Pt2Y6Zn [Immm, no. 71] was studied in DFT (r2SCAN), where its ΔHf equals -0.72 eV atom⁻¹.
BaI6U [Cc, no. 9] was studied in r2SCAN+rVV10, where its ΔHf equals -1.42 eV atom⁻¹.